crystal, case, method, remark, lower limit of log_10[R_uptake(Mo(110))/R_uptake(ZrO2)] at 150 °C, lower limit of log_10[R_uptake(Mo(110))/R_uptake(ZrO2)] at 250 °C, lower limit of log_10[R_uptake(Mo(110))/R_uptake(ZrO2)] at 350 °C, upper limit of log10(R_Mo(110)/R_ZrO2) for uptake at 150 °C, upper limit of log10(R_Mo(110)/R_ZrO2) for uptake at 250 °C, upper limit of log10(R_Mo(110)/R_ZrO2) for uptake at 350 °C
"bare Mo(110) surface against a hydroxylated ZrO2(-111) surface of the monoclinic phase, with 4.5 bridging OH per nm²", "initial uptake of bis(ethylbenzene)molybdenum with no inhibitor, precursor pressure at the surface 10 Pa", transition-state theory on rev-vdW-DF2//r²SCAN+rVV10 (no better than guessing on published processes), "this method missed its lab check on sticking probabilities; first steps on ideal surfaces, not a film's selectivity; the limits are for a further step that takes 1 s or no time; this approach missed its lab check on selectivity; uptake on Mo(110) may be too high; uptake on ZrO2 is rough", 10.6, 9.6, 9.0, 14.7, 14.8, 13.2